Q: What does PBEsol give for TiZrBa2O6 (P4mm) (-1% biaxial strain in the (110) plane)?
A: The mean atomic volume is 13.5 Å³ per atom.

Task: estimate the PBEsol result for GaScTe2H2 (Pmm2).
Answer: lattice constant a 3.350 Å, b-axis length 4.012 Å, cell length c 7.800 Å, density 5.891 g/cc and mean nearest-neighbor separation 2.223 Å

Q: What does PBE0 give for Al3Ga2InN6 (P3m1)?
A: The calculated band-gap energy is 3.12 eV.

Q: What does PET-OMat-S (machine-learned potential) give for ordered Ga0.5In1.5O3 (Pm) (+2% uniaxial strain along [100])?
A: The strain energy per atom is 2.427 meV/atom and the axial stress under uniaxial loading (tensile positive) is 2.997 GPa.

Q: What does SevenNet-l3i5 (machine-learned potential) give for CuMgP (Pnma) (+2% biaxial strain in the (100) plane) (remark: without LO-TO splitting)?
A: The ω_max(Γ) is 285 cm-1.

Task: estimate the PBE result for TaPb2FeO6 (Fm-3m) (remark: doubtful).
Answer: reciprocal of the direction-averaged inverse hole effective mass 0.695 m_e

Q: What does PBEsol give for Ga3P2Sb (I-4m2)?
A: The mean atomic volume is 22.7 Å³ per atom.

Task: estimate the PBEsol result for PtSi (P213).
Answer: density 12.64 g/cc, mean nearest-neighbor separation 2.443 Å, lattice constant a 4.894 Å and mean Pt-site bond distance (CN = 13) 2.870 Å
Experiment gives PtSi (MnP type, Pnma) a density of 12.394 g/cm³ (X-ray density).